Computed values

Compound & Space group & System & Theory & Remark & Result \\
\hline
ordered Ga$_{0.5}$Al$_{0.5}$N & Cm & under uniaxial strain of +1% in the [010] direction & GLLB-SC & - & theoretical band gap E$_g$ 4.6 eV \\
ZrTi9Ge6 & Amm2 & - & r2SCAN meta-GGA & - & atomic volume 16 Å^3/atom \\
Mo3SnTe8 & - & sheet, -1.2% biaxial strain in its plane & DFT-LDA & - & mean density of states in a window of roughly ±0.2 eV centred on E$_F$ 0.437 states/eV per atom \\
Bi$_{2}$CoAlO$_{6}$ & Pmm2 & - & r2SCAN+rVV10 & not the ground state & theoretical band gap E$_g$ 1.0 eV \\
Cd$_2$HgS$_2$Se & Imm2 & - & DFT (PBEsol) & without LO-TO splitting & highest optical phonon frequency at Γ 281 1/cm \\
Ge$_2$Rh$_3$Se$_2$ & R$\bar{3}$m & - & SCAN & - & mean density of states in a window of roughly ±0.2 eV centred on E$_F$ 0.360 states/eV per atom \\
MgNiF4 & Cmmm & - & LAK & doubtful: it includes the strain energy of another functional's geometry & heat of formation -3.3 eV per atom \\
Ga$_2$Ge$_2$O$_5$ & P$\bar{3}$m1 & - & DFT (PBE) & - & average electron effective mass 0.95 m0 \\
Cu2CdGeTe4 & I-4 & +1.5% biaxial strain in the (110) plane & DFT (PBE) & - & theoretical band gap E$_g$ 0.0 eV \\
CdFe$_5$O$_8$ & F$\bar{4}$3m & at p = 6 GPa & DFT (PBE) & - & mean density of states in a window of roughly ±0.4 eV centred on E$_F$ 0.575 states/eV per atom; spin polarisation of the electronic states near the Fermi level -34.35 %; largest local spin magnetic moment μ$_{spin}$ 3.804 μB \\
CuO & - & sheet, fixed SnO cell & DFT (PBEsol) & doubtful & maximum zone-centre phonon frequency ω$_{max}$ of the modelled cell 634.1 1/cm \\
cubic Cl$_2$Sr & - & relaxed from the Pbcn phase & DFT (PBEsol) & - & ΔE (vs. Pnnm phase) -56.70 meV per atom \\
K$_2$NbO$_6$Ta & P4mm & (001) in-plane biaxial strain of -1% & vdW-DF-C09 & doubtful & directionally averaged hole effective mass (harmonic mean) 1.450 m0 \\
TiMoAl6 & Cmmm & - & r2SCAN meta-GGA & - & heat of formation -0.4 eV per atom \\
Al$_6$O$_{12}$SrZr & C2 & (100) in-plane biaxial strain of -3% & DFT (PBE) & - & average electron effective mass 2.77 m0 \\
MnO$_3$Zn & R32 & (0001) in-plane biaxial strain of +3% & AM05 & - & largest local spin magnetic moment μ$_{spin}$ 2.294 μB \\
Ir$_2$Si$_2$Th & P4/nmm & (001) in-plane biaxial strain of -1.5% & DFT (PBEsol) & - & atomic volume 17 Å^3/atom \\
AlGa$_2$N$_3$ & Imm2 & under uniaxial strain of -1% in the [010] direction & PET-OMat-S (machine-learned potential) & - & energy difference ΔE with respect to the unstrained lattice 1.001 meV per atom; uniaxial stress σ (positive in tension) -2.914 GPa \\
GeSb$_2$Te$_4$ & - & sheet & r2SCAN meta-GGA & doubtful & VBM depth below vacuum 4.7 eV \\
ordered GaSe$_{0.5}$S$_{0.5}$ & - & sheet & DFT (PBE) & doubtful & conduction band minimum below the vacuum level 3.7 eV \\
delafossite ScCuO2 & R-3m & +2.25% shear strain between [11-20] and [1-100] & DFT (PBEsol) & doubtful & average electron effective mass 0.65 m0 \\
LaNbSe$_4$ & P$\bar{4}$m2 & - & DFT (PBE) & - & mean density of states in a window of roughly ±0.2 eV centred on E$_F$ 0.279 states/eV per atom \\
ordered GaSe$_{0.75}$S$_{0.25}$ & P3m1 & - & optB88-vdW & - & heat of formation -0.7 eV per atom \\
Ir$_2$MgMn$_5$ & Amm2 & - & LAK & - & magnetic moment per atom 2.5 μ_B/atom \\
SeSnTe & P$\bar{3}$m1 & - & PBE+rVV10L & - & atomic volume 29 Å^3/atom \\
NbW$_4$ & R$\bar{3}$m & - & DFT (PBEsol) & - & heat of formation 0.0 eV per atom \\
AlGa$_2$InO$_6$ & Cm & - & DFT (PBE) & - & atomic volume 11 Å^3/atom \\
W2Mo2Se3STe4 & - & sheet, +1% biaxial strain in its plane & HSE06@PBE & - & theoretical smallest direct gap 1.631 eV \\
CoRu$_3$Si$_4$ & Pm & - & DFT-LDA & - & mean density of states in a window of roughly ±0.2 eV centred on E$_F$ 0.661 states/eV per atom; spin polarisation of the electronic states near the Fermi level 0.71 %; largest local spin magnetic moment μ$_{spin}$ 0.286 μB \\
F$_5$MnRb & Pmc2$_1$ & - & PBE+U & - & largest local spin magnetic moment μ$_{spin}$ 2.960 μB \\
Cd$_2$MnS$_4$Zn & Cm & - & DFT (PBEsol) & - & heat of formation -0.6 eV per atom \\
CGe$_2$Si$_2$Zr & P3m1 & - & DFT (PBEsol) & - & atomic volume 16 Å^3/atom \\